Computed values

r2SCAN+rVV10 gives the reaction La-O + H2O → La-OH + H-O of one molecule with one La-O bond in a-La2Si2O7 (at one 2.43 Å bond picked as typical, with the attacked La bonded to 8 O, and the leaving O to 1 Si and 2 La at angles of 108° and 157° to the bond, in the product) (remark: a learned potential made the glass; other bonds change too) a distance from the attacked La to the leaving O of 4.03 Å, a distance from the attacked La to the molecule's O of 2.46 Å, a distance from the molecule's O to the transferred H of 1.93 Å and a distance from the leaving O to the transferred H of 0.99 Å. r2SCAN+rVV10 predicts that the reaction La-O + HF → La-F + H-O of one molecule with one La-O bond in a-LaAlO3 (at one 2.79 Å bond picked for a low transition state, with the attacked La bonded to 6 O, and the leaving O to 4 La at angles of 87°, 127° and 130° to the bond, in the product) (remark: a learned potential made the glass; other bonds change too; the molecule falls apart with no barrier; the attacked bond doesn't fully break) has a distance from the attacked La to the leaving O of 3.01 Å, a distance from the attacked La to the molecule's F of 2.65 Å, a distance from the molecule's F to the transferred H of 1.58 Å and a distance from the leaving O to the transferred H of 0.99 Å.